Calculated properties

tetragonal intermetallic Al₃Sn (I4/mmm, tetragonal) / r2SCAN / energy of formation: 0.2 eV/atom